First-principles data

Crystal	Case	Theory	Remark	Result
(001) silicon with a Si₄O₅N₂ overlayer	Si dangling bond (backed by three Si, a model of the Pb1 centre) with added S near the interface, depth in Si = 1.1 Å, relative to interface 2	HSE	one site in one model; the passivant also bonds to other atoms	net spin moment of the cell at charge 0 1 μ_B; shortest bond length of the S atom, to Si, charge state 0 2.088 angstrom; atomic charge of S in the intrinsic atomic orbital basis, charge state 0 -0.31 e; largest local magnetic moment by Hirshfeld analysis, on S, charge state 0 0.20 μ_B
near-interface In vacancy at HfO₂ on In-terminated InAs(001)	in InAs, 0.2 Å from HfO₂/InAs interface 2, lower cation-terminated InAs(001) face, site coordinated by 2 As and 3 O	HSE	one site in one model; the defect moves or rebonds away from this site	net spin moment of the cell at charge -3 0.00 μ_B; shortest O-O distance across the vacancy in charge state -3 2.53 angstrom